Computed values

AlN, -1% uniaxial strain along [0001]; mBJ; hole effective mass (harmonic mean over directions): 0.756 m0
rhombohedral SnGeSeTe (space group R3m, rhombohedral), +3.38% shear strain between [0001] and [1-100]; DFT (PBE) (remark: doubtful: the gap is so narrow that the bands may be inverted); hole effective mass (harmonic mean over directions): 0.116 m0
triclinic AuLi2KO2 (space group P1, triclinic); DFT (PBE) (remark: doubtful); hole effective mass (harmonic mean over directions): 4.591 m0
trigonal MoW3S4Se4 (space group P3m1, trigonal), +2.4% uniaxial strain along [1-100]; GFN1-xTB (tight binding) (remark: doubtful); hole effective mass (harmonic mean over directions): 1.279 m0
RbInClBr (space group P4mm); DFT (PBEsol); hole effective mass (harmonic mean over directions): 1.138 m0
GeSi2O6 (space group C222), +1% uniaxial strain along [001], other dimensions held; r2SCAN meta-GGA (remark: doubtful); hole effective mass (harmonic mean over directions): 2.884 m0
tetragonal TiHfSr2O6 (space group P4/mmm, tetragonal); TPSS (remark: doubtful); hole effective mass (harmonic mean over directions): 1.354 m0
monoclinic Ti3Bi4O12 (space group C2/m, monoclinic), at 8 GPa; optB88-vdW; hole effective mass (harmonic mean over directions): 1.584 m0
tetragonal GeSe2 (space group I-42d, tetragonal); DFT (PBEsol); hole effective mass (harmonic mean over directions): 0.372 m0
monoclinic Mo2AlAuO8 (space group P2, monoclinic); DFT (PBE) (remark: doubtful); hole effective mass (harmonic mean over directions): 1.179 m0
Ba4Zr3SnO12 (space group P4/mmm), -1% biaxial strain in the (001) plane; DFT (PBEsol); hole effective mass (harmonic mean over directions): 1.640 m0; E(ε) − E(0): 3.262 meV per atom; mean biaxial stress (tension positive): -3.691 GPa
trigonal AlSc2N3 (space group P-3m1, trigonal); DFT (PBE); hole effective mass (harmonic mean over directions): 0.444 m0
HfZr3O8 (space group Amm2), -1% biaxial strain in the (010) plane; DFT (PBEsol) (remark: doubtful); hole effective mass (harmonic mean over directions): 1.664 m0
monoclinic Al2GaYN4 (space group C2/m, monoclinic), on the lattice of YScAl2N4; DFT-LDA; hole effective mass (harmonic mean over directions): 0.421 m0
tetragonal CdCaF4 (space group P4/mmm, tetragonal), +1.6% biaxial strain in the (100) plane; revPBE; hole effective mass (harmonic mean over directions): 2.067 m0
trirutile Ta2ZnO6; DFT (PBE); hole effective mass (harmonic mean over directions): 1.958 m0
monoclinic NaRbH2O2 (space group Pm, monoclinic); DFT (PBE) (remark: doubtful); hole effective mass (harmonic mean over directions): 1.958 m0
tetragonal TiSnPb2O6 (space group P4/mmm, tetragonal); DFT (PBE); hole effective mass (harmonic mean over directions): 0.482 m0
hexagonal GaTlS2 (space group P-6m2, hexagonal); PBE+D3(BJ) (remark: doubtful); hole effective mass (harmonic mean over directions): 0.238 m0
orthorhombic SnIn4SiO10 (space group Amm2, orthorhombic); DFT (PBEsol) (remark: doubtful); hole effective mass (harmonic mean over directions): 2.791 m0
tetragonal BiLiTl2Cl6 (space group P4/mmm, tetragonal); DFT (PBEsol); hole effective mass (harmonic mean over directions): 0.182 m0
orthorhombic SnSi2O6 (space group C222, orthorhombic), at 5 GPa; r2SCAN meta-GGA (remark: doubtful); hole effective mass (harmonic mean over directions): 1.706 m0
rhombohedral TaLi2SbO6 (space group R-3, rhombohedral); DFT-LDA; hole effective mass (harmonic mean over directions): 2.071 m0
triclinic Zn2Mg2S2SeTe (space group P1, triclinic), -3% biaxial strain in the (001) plane; DFT (PBE); hole effective mass (harmonic mean over directions): 0.458 m0; E(ε) − E(0): 11.12 meV per atom; mean biaxial stress (tension positive): -2.257 GPa